DFT results

As₂HgS₄ (P1) / the RPA on a reaction (on r2SCAN's orbitals) / energy given off on taking up O2 by the RPA 4.10 eV per molecule